{"compound": "TiZrN₂H₂", "space_group": "P4mm", "method": "r²SCAN", "optical reflectivity at a wavelength of 589 nm [%]": 32.18, "extinction coefficient at 589 nm": 0.566, "n(193 nm)": 2.604, "extinction coefficient at 193 nm": 1.426}
{"compound": "Ti3O4", "space_group": "Fmmm", "method": "r²SCAN+rVV10", "optical reflectivity at a wavelength of 589 nm [%]": 80.86, "n(589 nm)": 0.612, "extinction coefficient at 589 nm": 3.191, "n(193 nm)": 2.175, "extinction coefficient at 193 nm": 0.522}
{"compound": "ordered Mg₀.₂₅Cd₁.₇₅Si", "space_group": "P4̄3m", "method": "r²SCAN", "optical reflectivity at a wavelength of 589 nm [%]": 56.44, "extinction coefficient at 193 nm": 1.991}
{"compound": "Sc2Pt4Zn3", "space_group": "C2/m", "method": "SCAN+rVV10", "optical reflectivity at a wavelength of 589 nm [%]": 54.49, "n(589 nm)": 3.138, "extinction coefficient at 589 nm": 3.234, "n(193 nm)": 1.567, "extinction coefficient at 193 nm": 2.130}